DFT results

Antimony at the arsenic position (next to 2 Ga and 2 In) in ordered In0.25Ga0.75P0.25As0.75 in P1 (on 1 of 12 sublattice sites) was studied in revPBE0, where its calculated largest energy gap near the Fermi level equals 1.555 eV and its calculated energy of the lowest unoccupied state relative to the highest occupied state equals 1.555 eV. Within r2SCAN meta-GGA, a (110) slab of MgIrCoAl in F-43m (film thickness 4.2 Å) is found to have a WF of 3.8 eV.